Mo3Si (Pm-3n), free-standing 0.43 nm thick (100) film, 3 atomic layers, both faces Mo/Si-terminated by PBEsol on rescaled r2SCAN geometries (remark: not checked against measurements) -> excess energy over the bulk crystal (0 K, surplus atoms referred to diamond Si) 1.178 eV/atom, excess energy per nominal surface area (0 K, surplus atoms referred to diamond Si) 2.80 J/m²
gas-phase dissociative ionization e⁻ + GaH(OMe) → Ga(OMe)⁺ + H + 2 e⁻ by CCSD(T)//ωB97X-D3(BJ) (remark: not checked against measurements) -> thermochemical threshold energy at 0 K 10.15 eV
am-HfO<sub>2</sub> with a surface OH concentration of 6.7 per nm², C atom (bonded to O and 2 C, and to O of the surface) of intact adsorbed hexafluoroacetylacetone (enol), adsorption density 0.84 nm⁻² by r2SCAN ΔSCF on r2SCAN+rVV10 geometries (remark: its lab check passed, but had no case like this; one small patch, and a learned potential made the glass; at best metastable, as a reacted form is lower; a bond of the surface opens) -> core-level C 1s binding energy (from the vacuum level of the adsorbate-free surface, calibrated to one measured line) 293.52 eV
α-Al<sub>2</sub>O<sub>3</sub>, H interstitial neighboring the H interstitial, charge 0, Ci symmetry, local vibrational mode: the 2nd highest of 5, mainly a rattling of the whole H2 molecule by r2SCAN -> share of the mode's kinetic energy (on the other of the defect's two H) 0.48, share of the mode's kinetic energy (on one of the defect's two H) 0.44, angle of the motion from the c axis (for the other of the defect's two H) 13 degrees
clean RuAl(110) surface, surface Ru atom (bonded to 6 Al and 4 Ru, and to Cl of the adsorbate; 0.1 Å above the adsorbate-free surface's top heavy atom; one of 4 alike) beside intact adsorbed ZrCl4, adsorption density 1.00 nm⁻² by r2SCAN ΔSCF on r2SCAN+rVV10 geometries (remark: its lab check passed, but had no case like this) -> core-level Ru 3d5/2 binding-energy shift (relative to the substrate's own line) -0.07 eV, initial-state part of the Ru 3d5/2 shift (relative to the substrate's own line) 0.06 eV, final-state (screening) part of the Ru 3d5/2 shift (relative to the substrate's own line) -0.13 eV
gas-phase dissociation AcOEt → CH3C(O)OCH2 + CH3, parent molecule: ethyl acetate by ωB97M-V//ωB97X-D3(BJ) (remark: not checked against measurements; a structure keeps a stray imaginary mode) -> bond dissociation energy at 0 K 3.79 eV
Co at the Σ5 (210)[001] symmetric tilt grain boundary in fcc Ir, one solute atom per 0.83 nm² by r2SCAN (remark: not checked against measurements; the fracture surfaces are metastable) -> free-surface segregation energy from a substitutional site in bulk Ir (negative if bound) (solute at its most stable site on either fracture surface) -0.83 eV
N<sub>2</sub>H<sub>4</sub>* dissociation to NH<sub>2</sub>NH* + H* on NH/Rh(111) with 4.0 NH species/nm², in-plane cell area 1.01 nm² by r2SCAN+rVV10//rev-vdW-DF2 (remark: not checked against measurements; the slab's lower magnetic state isn't used) -> reaction energy (each species adsorbed separately) -0.30 eV
transfer of one oxygen atom from adsorbed MoO(acac) to the Mo(321) surface to leave adsorbed Mo(acac), acac: acetylacetonate by harmonic transition-state theory on r2SCAN+rVV10//rev-vdW-DF2 (remark: the same calculation in rev-vdW-DF2 missed its lab check on barriers; the barrier may be far too high, as the path may not begin at the reactant's lowest pose) -> log10 of the forward rate constant in s⁻¹ (200 °C) -0.2, log10 of the forward rate constant in s⁻¹ (300 °C) 2.0, log10 of the forward rate constant in s⁻¹ (400 °C) 3.6, log10 of the backward rate constant in s⁻¹ (300 °C, per site at unit coverages) 5.4
SiO<sub>2</sub> on 4H-SiC(0001) and (000-1), Si atom (bonded to 1 N at 1.67 Å and 3 C at 1.89 to 1.90 Å; bonded to the added N; 5.7 Å into the 4H-SiC from the interface at the Si face (0001) of 4H-SiC) at a C vacancy with 3 N in place of 3 Si beside it (charge -3; 3.8 Å into the 4H-SiC from the interface at the Si face (0001) of 4H-SiC) in a stack by HSE06 (remark: one small model of the interface; includes a wider rearrangement of the stack; atoms move off their sites) -> intrinsic-atomic-orbital (IAO) charge of Si (ground state) 1.18 e
a Si dangling bond (backed by three O) near the interface of SiO2 on Si(001) (model 2), 2.6 Å into the amorphous SiO2 from interface 1, total charge 0, reaction: Si• + NH3 → Si-NH2 + H by r2SCAN+rVV10 (remark: one path at one site in one model; the released atom ends up bonded, not free; an end point may not be fully relaxed; not checked against measurements) -> energy of the initial state relative to the neutral dangling bond alone and NH3 in the gas 0.07 eV
MgF<sub>2</sub> (110) surface, ligand transfer F* + SiHCl(CH3)2 → Cl* + SiHF(CH3)2, which hands Cl to a top Mg atom (originally bonded to 5 F), surface area of 1.58 nm² per cell by r2SCAN+rVV10 (remark: not checked against measurements; the ligand ends on another atom) -> reaction energy (from the separated reactants to the separated products) -0.04 eV, desorption energy of the gaseous product 0.57 eV